First-principles data

AuFe$_4$Mo (#216), biaxially strained by -1% in the (001) plane by MACE-MPA-0 (machine-learned potential) -> elastic strain energy 2.447 meV/atom, average in-plane stress (tensile positive) -3.140 GPa
FeCo3Au3 (Cm) by PBEsol+DMFT -> maximum dynamically screened moment of a d shell in the paramagnetic state 2.487 Bohr magnetons, max. d-shell μ$_{inst}$ 2.732 Bohr magnetons
cubic perovskite VCaO$_3$ by PBEsol -> enthalpy of formation -2.77 eV per atom
FePd$_2$Co$_2$ (#107) by PBEsol -> magnetic moment per atom 1.35 μB per atom
RhIrGe$_4$ (#123) by HSE06 (remark: doubtful: it includes the strain energy of another functional's geometry) -> enthalpy of formation -0.36 eV per atom
Sn2Ge2Si3 (R3m) by PET-OMAD-S (machine-learned potential) -> enthalpy of formation 0.10 eV per atom
K$_2$RbCs$_3$As$_2$ (#156) by HSE06 -> computed E$_g$ 0.55 eV
Heusler SnNi$_2$Nb by LDA -> electronic density of states near the Fermi level (within about 0.2 eV) 0.576 states/eV per atom, Fermi-surface average of v$_F$ 4.065 10⁵ m/s, shear modulus (VRH average) 43.85 GPa, modulus of elasticity (Hill average) 122.9 GPa, C11 227.3 GPa, C12 195.8 GPa
CoMnSi (#189) by MACE-MPA-0 (machine-learned potential) -> wavenumber of the lowest-lying optical phonon at the Brillouin zone centre (negative if imaginary) 139.0 cm^-1
Be$_2$Pb$_2$S$_3$Se (#160) by PBEsol -> m$_e$* 0.52 mₑ
Rb2MgH4 (I4/mmm) by PBEsol -> crystal density 2.797 g/cm³, mean NN distance 2.261 Å, cell parameter a 4.112 Å, unit-cell parameter c 13.99 Å, average of the 9 shortest interatomic distances from the Rb site 2.904 Å
TiMo3S2Te6 (P3m1) by r2SCAN+rVV10 -> atomic volume 24.0 Å³/atom